Calculations on RuSi (space group No. 221) (under equibiaxial tensile strain in the (100) plane, relaxed along the normal) with DFT-PBEsol (remark: past the first instability in r2SCAN) yield a true stress averaged over the two in-plane directions at ε_biax = 8% of 34.2 GPa, a true stress averaged over the two in-plane directions at ε_biax = 10% of 38.7 GPa, a true stress averaged over the two in-plane directions at ε_biax = 12% of 41.2 GPa, a true stress averaged over the two in-plane directions at ε_biax = 14% of 41.6 GPa and a true stress averaged over the two in-plane directions at ε_biax = 16% of 40.1 GPa.